hexagonal wurtzite Al₀.₆₇Sc₀.₃₃N(0001) slab between the N-terminated (111) surfaces of two HfN electrodes shorted together, thickness: 8 cation planes, alloy ordering: zigzag chains of the minority cation, electrodes: B1 HfN strained to the film, model: abrupt, single-domain, interface: the one P points to by r2SCAN+rVV10 (remark: not checked against measurements; an electrode reconstructed) => areal density of Al(film)–N(electrode) contacts 7.2 per nm², length of the shortest contact between aluminum in the film and nitrogen in the electrode 1.91 Å, average Al(film)–N(electrode) contact distance 1.92 Å, areal density of Sc(film)–N(electrode) contacts 3.6 per nm², length of the shortest contact between scandium in the film and nitrogen in the electrode 2.13 Å, average Sc(film)–N(electrode) contact distance 2.13 Å